{"compound": "C12H10MnN2O6", "space_group": "C2/c", "method": "r2SCAN+rVV10", "n(N 2p) per atom summed over filled states": 3.3, "VBM-referenced center of mass of the occupied N 2p partial DOS [eV]": -5.30, "n(H 1s) per atom summed over filled states": 0.5, "VBM-referenced center of mass of the occupied H 1s partial DOS [eV]": -7.42, "n(Mn 3d) per atom summed over filled states": 5.2, "VBM-referenced center of mass of the occupied Mn 3d partial DOS [eV]": -1.77}
{"compound": "Br6Pu2Tl", "space_group": "P-31m", "method": "r2SCAN+U", "n(Tl 6s) per atom summed over filled states": 2.0, "VBM-referenced center of mass of the occupied Tl 6s partial DOS [eV]": -6.10, "n(Tl 6p) per atom summed over filled states": 0.7, "n(Pu 6d) per atom summed over filled states": 1.6, "n(Pu 5f) per atom summed over filled states": 5.6, "VBM-referenced center of mass of the occupied Pu 5f partial DOS [eV]": -1.31}
{"compound": "BaBi2MgZn", "space_group": "P3m1", "method": "r2SCAN+rVV10", "n(Ba 5p) per atom summed over filled states": 6.0, "occupied Ba 5p band centre relative to E_F [eV]": -13.97, "n(Zn 3d) per atom summed over filled states": 10, "occupied Zn 3d band centre relative to E_F [eV]": -7.35, "n(Bi 6s) per atom summed over filled states": 1.8, "occupied Bi 6s band centre relative to E_F [eV]": -10.74}
{"compound": "Cu15Si4-type Ge4Li15", "method": "r2SCAN", "n(Ge 4s) per atom summed over filled states": 1.6, "occupied Ge 4s band centre relative to E_F [eV]": -7.60, "n(Ge 4p) per atom summed over filled states": 4.2, "occupied Ge 4p band centre relative to E_F [eV]": -1.21}
{"compound": "Sr2Cu2PuS5", "space_group": "C2/m", "method": "r2SCAN", "n(Cu 3d) per atom summed over filled states": 9.7, "VBM-referenced center of mass of the occupied Cu 3d partial DOS [eV]": -2.19, "n(Pu 6d) per atom summed over filled states": 2.5, "n(Pu 5f) per atom summed over filled states": 5.1, "VBM-referenced center of mass of the occupied Pu 5f partial DOS [eV]": -1.60, "n(S 3p) per atom summed over filled states": 4.9}
{"compound": "MgCu2-type BaPd2", "method": "r2SCAN", "n(Ba 5p) per atom summed over filled states": 5.9, "occupied Ba 5p band centre relative to E_F [eV]": -14.12, "n(Pd 4d) per atom summed over filled states": 9.5, "occupied Pd 4d band centre relative to E_F [eV]": -2.85}
{"compound": "β-Ti3Au", "space_group": "Pm-3n", "method": "r2SCAN", "n(Ti 3d) per atom summed over filled states": 3.0, "occupied Ti 3d band centre relative to E_F [eV]": -1.15, "n(Au 5d) per atom summed over filled states": 9.4, "occupied Au 5d band centre relative to E_F [eV]": -5.57}
{"compound": "BaN8OSi6", "space_group": "Imm2", "method": "r2SCAN", "n(N 2p) per atom summed over filled states": 4.6, "VBM-referenced center of mass of the occupied N 2p partial DOS [eV]": -3.46}
{"compound": "NaAuI2", "space_group": "R-3m", "method": "r2SCAN+rVV10", "n(Au 5d) per atom summed over filled states": 9.7, "VBM-referenced center of mass of the occupied Au 5d partial DOS [eV]": -1.95, "n(I 5p) per atom summed over filled states": 5.5, "VBM-referenced center of mass of the occupied I 5p partial DOS [eV]": -1.73}
{"compound": "BaBeLa2O5", "space_group": "P21/c", "method": "r2SCAN", "n(O 2p) per atom summed over filled states": 4.9, "VBM-referenced center of mass of the occupied O 2p partial DOS [eV]": -1.55}
{"compound": "HfO6SrTe", "space_group": "P-31c", "method": "r2SCAN", "n(Hf 5d) per atom summed over filled states": 1.6, "VBM-referenced center of mass of the occupied Hf 5d partial DOS [eV]": -2.72, "n(Te 5s) per atom summed over filled states": 0.7, "VBM-referenced center of mass of the occupied Te 5s partial DOS [eV]": -8.56, "n(Te 5p) per atom summed over filled states": 1.2, "VBM-referenced center of mass of the occupied Te 5p partial DOS [eV]": -4.79}
{"compound": "CaIr2TiV", "space_group": "I-4m2", "method": "r2SCAN", "n(Ti 3d) per atom summed over filled states": 2.9, "occupied Ti 3d band centre relative to E_F [eV]": -2.42, "n(V 3d) per atom summed over filled states": 3.9, "occupied V 3d band centre relative to E_F [eV]": -2.06, "n(Ir 5d) per atom summed over filled states": 8.1, "occupied Ir 5d band centre relative to E_F [eV]": -3.37}